Calculated properties

We ran hybrid DFT (HSE06) on Ni on Ga's site in luzonite Ga3AlAs4 in P-43m (an ordered alloy) (remark: a charge may not be stable; this method missed its lab check) and found that its minimum stable charge state is -2 e.
We ran r2SCAN with HSE06 band edges on interstitial Ar in alpha-Ga2O3 in R-3c (remark: the carriers may be the host's own; a lower state may be missing) and found that its minimum stable charge state is 0.00 e.
When Au substituting for Zr in zircon (ZrSiO4) is calculated with DD-RSH-CAM (remark: a further charge may be stable), the minimum stable charge state is -3 e.
When Y on Mg's site in Mg3CdTe4 in P-43m (an ordered alloy) is calculated with r2SCAN+rVV10 with HSE06 band edges (remark: a further charge may be stable; this method missed its lab check), the minimum stable charge state is -1 e.